Simulation summary

At the DD-r2SCAN level, Be on C's site next to Sn on C's site in C (Fd-3m) (in its lowest form at each charge) shows a relaxation volume ΔV_rel of the +1 charge state, Fermi energy at the valence band edge of 15.4 Å3, a relaxation volume in charge state +1 with the Fermi level at the conduction band minimum of 16.3 Å3, a lower bound over defect orientations of the formation energy change per unit tensile biaxial strain in the (001) plane, charge +1, Fermi level at VBM of -836 meV/%, a (dE_f/dε_∥)_max over orientations, (001) biaxial strain, tension positive, q = +1, EF = E_VBM of -789 meV/%, a lowest slope of formation energy vs. tensile strain among defect orientations, uniaxial stress along [110], charge +1, Fermi level at the valence band maximum of -552 meV/% and a maximum strain derivative of the defect formation energy over orientations, uniaxial tension along [110], charge state +1, Fermi level at the VBM of -276 meV/%.
According to HSE06 ΔSCF on r2SCAN+rVV10 geometries, a C atom (bonded to H and 2 C; one of 3 alike) of intact adsorbed aniline on clean hexagonal La2O3(0001) (surface coverage 0.83 nm⁻²) (remark: not checked against measurements; a little less sure, as it converged slowly) has a carbon 1s core-level binding-energy shift relative to C bonded to H and 2 C in gaseous aniline, a mean over 3 such atoms of -0.28 eV.
According to HSE06, B on Ga's site next to O on As's site in zinc-blende GaAs (F-43m) (charge 0, spin 1/2, about C3v symmetry, nucleus: Ga with 4 As at 2.45 to 2.47 Å, 3.61 Å from the atom with the most spin, mean of 3 alike) (remark: this charge is never the stable one) has a N↑ − N↓ in the atom's Voronoi cell of 0.040 electrons, a s-projected spin magnetization within the atom's PAW sphere of 0.019 electrons, a p-orbital spin population in the atom's PAW sphere of 0.017 electrons and a Nd↑ − Nd↓ in the atom's PAW sphere of 0.003 electrons.
At the BEEF-vdW on rescaled rev-vdW-DF2 geometries level, a single Mg_Si substitution 5.1 Å below the Si-terminated (021) surface of C49-TiSi2 (a<c<b cell choice) (remark: the same calculation in rev-vdW-DF2 missed its lab check on pure metals; the real surface would probably be partly covered by its own adatoms) shows an E_sub (Mg replacing Si, solid Mg and Si as references) of 1.16 eV.